Simulation summary

Within PET-OMat-S (machine-learned potential), W2Cr2P3N in P3m1 is found to have a bulk elastic modulus of 181 GPa.

W6Ta in C2/m was studied in PBEsol, where its bulk elastic modulus equals 307 GPa.

ordered Cd0.5Zn0.375Hg0.125Se in Cm was studied in Stillinger-Weber (force field), where its bulk elastic modulus equals 58 GPa.

Within SevenNet-0 (machine-learned potential), SnZnO3 in C2/m is found to have a bulk elastic modulus of 115 GPa.

Within GFN1-xTB (tight binding), W3S4Se2 in Cm is found to have a bulk elastic modulus of 62 GPa.

HgZnSeTe in R3m was studied in Stillinger-Weber (force field), where its bulk elastic modulus equals 53 GPa.

Within PET-MAD-S 1.6 (machine-learned potential), KCl in Pm-3m is found to have a bulk elastic modulus of 22 GPa. Experimentally, it has a bulk modulus of 28.7 GPa (B2, high-pressure phase, extrapolated to zero pressure, static compression).

Within PBEsol, SnRbCsCl6 in F-43m is found to have a bulk elastic modulus of 12 GPa.

ordered Mg0.75Zn0.25O in P-43m was studied in PBEsol+D3(BJ), where its bulk elastic modulus equals 132 GPa.

Zn2CdSSe2 in Cm was studied in PBE, where its bulk elastic modulus equals 56 GPa.

Within SevenNet-0 (machine-learned potential), NbTiSrBaO6 in Pmmm is found to have a bulk elastic modulus of 160 GPa.

ordered PdSe0.25S1.75 in R3 was studied in SevenNet-0 (machine-learned potential), where its bulk elastic modulus equals 93 GPa.

Within PET-OMat-S (machine-learned potential), HfCsBr3 in P6_3/mmc is found to have a bulk elastic modulus of 15 GPa.

ordered Cd0.5Zn0.5O in Cmmm was studied in PBEsol, where its bulk elastic modulus equals 113 GPa.

ordered InP0.5Sb0.5 in P3m1 was studied in MACE-MPA-0 (machine-learned potential), where its bulk elastic modulus equals 50 GPa.

Within PET-OMAD-S (machine-learned potential), ordered Cs2Sn0.5Ge0.5I6 in R-3m is found to have a bulk elastic modulus of 12 GPa.

Within AM05+U, ordered Sr0.5Ca0.5TiO3 in Fm-3m is found to have a bulk elastic modulus of 179 GPa.

Al3Ga3PtPd3La2 in P3m1 was studied in PET-MAD-S 1.6 (machine-learned potential), where its bulk elastic modulus equals 99 GPa.

ZrTiSi2 in Pmn21 was studied in r2SCAN, where its bulk elastic modulus equals 151 GPa.

Within SevenNet-0+D3(BJ) (machine-learned potential), ordered Hf0.5Ti0.5NBr0.75Cl0.25 in Pm is found to have a bulk elastic modulus of 43 GPa.

Within PET-OMat-S (machine-learned potential), Pd3PtZr4SiGe3 in Pm is found to have a bulk elastic modulus of 152 GPa.

Within PBEsol, ordered Mg0.5Zn0.5Bi2O6 in Pm is found to have a bulk elastic modulus of 91 GPa.

Within GFN1-xTB (tight binding), bct Si in I4/mmm is found to have a bulk elastic modulus of 78 GPa. When Si (diamond, Fd-3m) is measured, the bulk modulus is 97.7 GPa (0 K).

FeCo4 in C2/m was studied in SevenNet-0 (machine-learned potential), where its bulk elastic modulus equals 187 GPa.